First-principles data

With DFT-PBE, we obtain for the (001) surface plane of IrO₂ in P4₂/mnm, tetragonal (4.8 Å film) a nearest-neighbor distance averaged over all atoms of 1.913 Å, a separation of the film's two opposite outermost atomic planes of 3.106 Å and a minimum atomic pair distance r_min of 1.885 Å.

With DFT (LDA), we obtain for S_Se in a sheet of Al₂SeTe (1 in 12) a computed largest spacing between adjacent energy levels near the Fermi level of 1.557 eV and a computed gap between the highest occupied and lowest unoccupied levels of 1.557 eV.